r2SCAN meta-GGA gives ZnIr₂La₄ (space group Cm, no. 8) a ħω_p of 1.90 eV, a vF,rms of 2.30 ×10⁵ m/s, a ρ0λ product of 34.9 ×10⁻¹⁶ Ω m², a minimum plasma frequency of 1.53 eV, a maximum Drude plasma frequency of 2.17 eV and a resistivity–mean free path product along the best axis of 26.0 ×10⁻¹⁶ Ω m².
r2SCAN+rVV10 gives La₈NTe₃S₃ (space group R-3m, no. 166) a ħω_p of 1.42 eV, a vF,rms of 2.57 ×10⁵ m/s, a ρ0λ product of 75.4 ×10⁻¹⁶ Ω m², a minimum plasma frequency of 0.93 eV, a maximum Drude plasma frequency of 1.62 eV and a resistivity–mean free path product along the best axis of 62.4 ×10⁻¹⁶ Ω m².
r2SCAN meta-GGA predicts that In₂Pd₃Sb₂ (space group P2₁/c, no. 14) has a ħω_p of 2.80 eV, a vF,rms of 4.60 ×10⁵ m/s, a ρ0λ product of 31.1 ×10⁻¹⁶ Ω m², a minimum plasma frequency of 2.46 eV, a maximum Drude plasma frequency of 3.01 eV and a resistivity–mean free path product along the best axis of 28.1 ×10⁻¹⁶ Ω m².
r2SCAN meta-GGA gives CuNi₅B₂ (space group Immm, no. 71) a ħω_p of 4.28 eV, a vF,rms of 4.15 ×10⁵ m/s, a ρ0λ product of 11.6 ×10⁻¹⁶ Ω m², a minimum plasma frequency of 3.82 eV, a maximum Drude plasma frequency of 4.83 eV and a resistivity–mean free path product along the best axis of 9.22 ×10⁻¹⁶ Ω m².
r2SCAN meta-GGA predicts that In₅Ir₂Mg₄ (space group P2/m, no. 10) has a ħω_p of 4.85 eV, a vF,rms of 7.08 ×10⁵ m/s, a ρ0λ product of 15.8 ×10⁻¹⁶ Ω m², a minimum plasma frequency of 4.36 eV, a maximum Drude plasma frequency of 5.19 eV and a resistivity–mean free path product along the best axis of 14.6 ×10⁻¹⁶ Ω m².
r2SCAN meta-GGA gives Al₇Ru₅Zr₆ (space group P6₃/mcm, no. 193) a ħω_p of 1.59 eV, a vF,rms of 1.54 ×10⁵ m/s, a ρ0λ product of 33.9 ×10⁻¹⁶ Ω m², a minimum plasma frequency of 1.50 eV, a maximum Drude plasma frequency of 1.74 eV and a resistivity–mean free path product along the best axis of 27.8 ×10⁻¹⁶ Ω m².
r2SCAN meta-GGA gives In₄Ag₂RhBa (space group R-3m, no. 166) a ħω_p of 4.71 eV, a vF,rms of 7.75 ×10⁵ m/s, a ρ0λ product of 17.6 ×10⁻¹⁶ Ω m², a minimum plasma frequency of 1.68 eV, a maximum Drude plasma frequency of 5.64 eV and a resistivity–mean free path product along the best axis of 12.4 ×10⁻¹⁶ Ω m².
r2SCAN+rVV10 gives BiPbRb (space group Imm2, no. 44) a ħω_p of 3.96 eV, a vF,rms of 10.6 ×10⁵ m/s, a ρ0λ product of 33.5 ×10⁻¹⁶ Ω m², a minimum plasma frequency of 0.41 eV, a maximum Drude plasma frequency of 4.86 eV and a resistivity–mean free path product along the best axis of 22.2 ×10⁻¹⁶ Ω m².
r2SCAN meta-GGA gives Al₂CoSc (space group Cmcm, no. 63) a ħω_p of 4.03 eV, a vF,rms of 3.81 ×10⁵ m/s, a ρ0λ product of 12.1 ×10⁻¹⁶ Ω m², a minimum plasma frequency of 3.63 eV, a maximum Drude plasma frequency of 4.35 eV and a resistivity–mean free path product along the best axis of 10.9 ×10⁻¹⁶ Ω m².
r2SCAN meta-GGA gives ZrTa2Si (space group Cmcm) a ħω_p of 3.15 eV, a vF,rms of 3.49 ×10⁵ m/s, a ρ0λ product of 19.2 ×10⁻¹⁶ Ω m², a minimum plasma frequency of 2.79 eV, a maximum Drude plasma frequency of 3.44 eV and a resistivity–mean free path product along the best axis of 16.8 ×10⁻¹⁶ Ω m².
r2SCAN meta-GGA gives Zn₃ScLa (space group Cmcm, no. 63) a ħω_p of 3.30 eV, a vF,rms of 3.43 ×10⁵ m/s, a ρ0λ product of 17.3 ×10⁻¹⁶ Ω m², a minimum plasma frequency of 2.49 eV, a maximum Drude plasma frequency of 4.47 eV and a resistivity–mean free path product along the best axis of 10.1 ×10⁻¹⁶ Ω m².
r2SCAN meta-GGA gives CrBiS₂ (space group R-3m, no. 166) a ħω_p of 4.85 eV, a vF,rms of 12.3 ×10⁵ m/s, a ρ0λ product of 25.8 ×10⁻¹⁶ Ω m², a minimum plasma frequency of 0.75 eV, a maximum Drude plasma frequency of 5.92 eV and a resistivity–mean free path product along the best axis of 17.3 ×10⁻¹⁶ Ω m².
r2SCAN meta-GGA gives Ga₂PdRhLa (space group I-4m2, no. 119) a ħω_p of 4.56 eV, a vF,rms of 5.04 ×10⁵ m/s, a ρ0λ product of 13.6 ×10⁻¹⁶ Ω m², a minimum plasma frequency of 3.70 eV, a maximum Drude plasma frequency of 5.92 eV and a resistivity–mean free path product along the best axis of 8.85 ×10⁻¹⁶ Ω m².
r2SCAN meta-GGA predicts that actinium dihydride (space group Fm-3m, no. 225) has a ħω_p of 4.07 eV, a vF,rms of 6.15 ×10⁵ m/s and a ρ0λ product of 18.7 ×10⁻¹⁶ Ω m².
r2SCAN+rVV10 gives Mo₃TlTe₃ (space group P6₃/m, no. 176) a ħω_p of 1.63 eV, a vF,rms of 7.45 ×10⁵ m/s, a ρ0λ product of 146 ×10⁻¹⁶ Ω m², a minimum plasma frequency of 0.23 eV, a maximum Drude plasma frequency of 2.80 eV and a resistivity–mean free path product along the best axis of 49.6 ×10⁻¹⁶ Ω m².
r2SCAN meta-GGA predicts that InRh₄Mg₂Sc (space group P4/mmm, no. 123) has a ħω_p of 4.95 eV, a vF,rms of 6.37 ×10⁵ m/s, a ρ0λ product of 13.4 ×10⁻¹⁶ Ω m², a minimum plasma frequency of 4.65 eV, a maximum Drude plasma frequency of 5.10 eV and a resistivity–mean free path product along the best axis of 12.8 ×10⁻¹⁶ Ω m².